First-principles data

Compound  Symmetry  Functional  Result
InScMnTe3  Cmcm  r2SCAN+rVV10 shifted to the HSE06 gap  refractive index at 589 nm (along a) 4.62; refractive index at 589 nm (along b) 4.36; refractive index at 589 nm (along c) 4.61
C15H14FeO4  Cc  r2SCAN+rVV10 shifted to the HSE06 gap  refractive index at 589 nm (along b) 1.75; refractive index at 589 nm (at 24° from c) 1.77; refractive index at 589 nm (at 11° from a) 1.81
Ag3SbCl8  C222  r2SCAN+rVV10 shifted to the HSE06 gap  refractive index at 589 nm (along a) 1.80; refractive index at 589 nm (along b) 2.11; refractive index at 589 nm (along c) 1.70
NpNaRb2Cl6  P21/c  r2SCAN+rVV10 shifted to the HSE06 gap  refractive index at 589 nm (at 12° from a) 1.64; refractive index at 589 nm (at 47° from c) 1.65; refractive index at 589 nm (along b) 1.66
Sb(CH3)(N3)2  P-1  r2SCAN+rVV10 shifted to the HSE06 gap  refractive index at 589 nm (at 35° from c) 1.84; refractive index at 589 nm (at 55° from c) 2.03; refractive index at 589 nm (at 14° from b) 2.42
VHf2Sr3O9  C2/m  r2SCAN+U shifted to the HSE06 gap  refractive index at 589 nm (at 45° from c) 2.04; refractive index at 589 nm (at 17° from b) 2.04; refractive index at 589 nm (at 43° from a) 2.13
Ba3SiBr2  C2/m  r2SCAN+rVV10 shifted to the HSE06 gap  refractive index at 589 nm (along a) 2.13; refractive index at 589 nm (along b) 2.19; refractive index at 589 nm (perpendicular to the ab plane) 2.86
ordered CdTe0.75Se0.25  Pmm2  r2SCAN+rVV10 shifted to the HSE06 gap  refractive index at 589 nm (along a) 2.88; refractive index at 589 nm (along b) 2.91; refractive index at 589 nm (along c) 2.92